Simulation summary

SCAN run on TiMnRhSn (F-43m) (remark: doubtful: the gap is so narrow that the bands may be inverted) finished: average electron effective mass = 1.79 m_e
DFT-PBEsol run on Sn3Ge11 (R3m) (remark: without LO-TO splitting) finished: highest optical phonon frequency at Γ = 273 cm^-1
mBEEF run on rutile SnO2, -1% biaxial strain in the (110) plane finished: E_strained − E_unstrained = 5.734 meV/atom, mean in-plane normal stress in the tension-positive convention = -6.109 GPa
PBEsol+U run on ordered Mg0.5Cd0.25Zn0.25O (P-42m) finished: lowest zone-centre optic mode frequency (negative when imaginary) = 106.9 cm^-1, mean clamped-ion dielectric constant = 4.104, direction-averaged n(0) = 2.026